Computed values

1. tetragonal Cu2MgGeTe4 [I-42m, #121]: r2SCAN+rVV10 crystallographic density D_x 5.43 g cm⁻³, signed distance to the hull of all other phases (positive above) 31 meV per atom, energy of cohesion 3.31 eV per atom
2. tetragonal Na2HgSiTe4 [I-4, #82]: HSE calculated smallest direct band-gap energy E_g,dir 2.14 eV
3. monoclinic Bi3SbTe6 [P2_1/m, #11]: G0W0 with spin-orbit coupling calculated E_gap 0.6 eV
4. hexagonal sodium strontium phosphide (NaSrP) [P-62m, #189], (10-10) surface plane: r²SCAN E_surf 0.8 J/m^2
5. tetragonal potassium mercury tin selenide (K2HgSnSe4) [I-42m, #121], (1 1 0) surface plane: r2SCAN+rVV10 (remark: may be polar) E_surf 0.8 J/m^2
6. orthorhombic ZrSbSe [Immm, #71]: r2SCAN+rVV10 crystallographic density D_x 6.94 g cm⁻³, signed distance to the hull of all other phases (positive above) 16 meV per atom, energy of cohesion 4.93 eV per atom, Fermi-level density of states 0.16 per eV per atom
7. Cu2InAlTe4 [I-4]: r²SCAN r2SCAN high-frequency relative permittivity 9.87
8. tetragonal indium bismuth selenide (In2BiSe) [I4_1/amd, #141], (1 0 1) surface plane: r2SCAN+rVV10 (remark: perhaps lowered by a distortion) E_surf 0.5 J/m^2
9. monoclinic barium zinc oxide (Ba2ZnO3) [C2/c, #15], start: r²SCAN: G0W0@r2SCAN smallest vertical quasi-particle gap at the G₀W₀ level with an r²SCAN reference 4.89 eV, energy of the minimum direct gap above E_g in r²SCAN-based G₀W₀ 0.00 eV
10. orthorhombic neodymium palladium germanide (NdPd2Ge) [Pnma, #62], (1 0 1) surface plane: r²SCAN (remark: on (101), S next to Nd and Pd, H to Ge) E_FS(H2S dissociation, adjacent fragments, r²SCAN) -1.93 eV
11. trigonal Nd-Ag-In-Sn compound Nd2Ag2InSn [P3m1, #156]: r2SCAN+rVV10 modulus of rigidity 31 GPa, modulus of elasticity 82 GPa
12. monoclinic copper scandium oxide (Cu2ScO4) [C2/c, #15]: r²SCAN max. atomic moment 0.57 μ_B, magnetization 0.00 T, energetic preference for ferromagnetism over the lowest-lying alternative ordering -8 meV per magnetic atom
13. monoclinic calcium indium bromide (Ca3In2Br8) [C2/m, #12]: r2SCAN+rVV10 average volume per atom 36 Å³ per atom
14. hexagonal cesium niobium chloride (Cs3NbCl8) [P6_3mc, #186]: r2SCAN+rVV10 magnetic moment per atom 0.0 μB/atom
15. monoclinic scandium molybdenum oxide (ScMo2O6) [P2_1/c, #14]: r2SCAN+rVV10 modulus of rigidity 108 GPa, modulus of elasticity 280 GPa
16. hexagonal HfTa2GeC2 [P6_3/mmc, #194]: r²SCAN modulus of rigidity 97 GPa, modulus of elasticity 256 GPa
17. rhombohedral Hf4BN2 (10-17) [R-3m, #166]: RPBE (remark: on (10−17)) E_a(CO(g) dissociative adsorption, RPBE) 0.00 eV
18. triclinic lead zirconium vanadium oxide (Pb15Zr16VO48) [P1, #1]: r²SCAN average volume per atom 15 Å³ per atom
19. orthorhombic palladium boride (Pd2B) [Pnnm, #58], (1 1 0) surface plane: RPBE RPBE adsorption energy of N 0.84 eV
20. Pb11ZnSn4Te16 [Cm]: HSEsol average volume per atom 33 Å³ per atom
21. tetragonal barium tantalum oxide (Ba3Ta5O15) [P4/mbm, #127], (2 1 0) surface plane: r²SCAN E_surf 1.2 J/m^2
22. monoclinic Ca-Pd-Sn compound Ca2Pd2Sn [C2/c, #15]: r2SCAN+rVV10 B_0 68 GPa
23. tetragonal copper magnesium tin telluride (Cu2MgSnTe4) [I-42m, #121]: r²SCAN enthalpy of formation -0.4 eV per atom
24. orthorhombic scandium cobalt germanide (Sc2Co3Ge5) [Cmc2_1, #36], Au as a dilute alloying solute: r²SCAN enthalpy of dissolution per Au atom -0.26 eV, dissolution energy of gold at saturation 0.20 eV, volume change per Au solute atom 9.8 Å³
25. orthorhombic zirconium molybdenum nitride (ZrMoN2) [Pnma, #62], neutral nitrogen monovacancy (VN), N-rich: r²SCAN E_f 2.2 eV
26. orthorhombic hafnium palladium carbide (Hf3PdC) [Cmcm, #63]: r²SCAN B_0 166 GPa
27. CsCl-type NiBe (1 1 0): RPA, on RPBE's structures hydrogen adsorption energy in the random phase approximation -0.76 eV, RPA adsorption energy of CO -1.40 eV, atomic hydrogen adsorption energy minus CO adsorption energy within the random-phase approximation (RPA) 0.64 eV
28. orthorhombic magnesium iridium germanide (MgIrGe) [Pnma, #62]: r²SCAN crystallographic density D_x 9.81 g cm⁻³, signed distance to the hull of all other phases (positive above) -43 meV per atom, energy of cohesion 4.76 eV per atom, Fermi-level density of states 0.36 per eV per atom
29. tetragonal Fe-Al-Sn compound Fe6AlSn (2 0 1) [P4/mmm, #123]: r²SCAN vacuum work function 4.2 eV
30. rhombohedral cadmium tin oxide (Cd2SnO4) [R-3, #148], (0001) surface plane: r²SCAN E_surf 0.8 J/m^2
31. orthorhombic CdIn4As4Se (0 1 0) [Pmn2_1, #31]: r²SCAN E_surf 0.3 J/m^2
32. rhombohedral CaSb2Te4 [R-3m, #166]: HSEsol enthalpy of formation -0.6 eV per atom